At the r2SCAN level, hexagonal ScAgAl (P63/mmc) shows a ρλ along the worst axis of 15.4 ×10⁻¹⁶ Ω m².

At the r2SCAN level, monoclinic Ni4ZnSn (C2/m) shows a ρλ along the worst axis of 10.7 ×10⁻¹⁶ Ω m².

At the r2SCAN level, Sc8As4PS3 (R-3m) shows a ρλ along the worst axis of 17.5 ×10⁻¹⁶ Ω m².

According to r²SCAN+rVV10, orthorhombic BaCaAuTe3 (Cmcm) has a ρλ along the worst axis of 66.6 ×10⁻¹⁶ Ω m².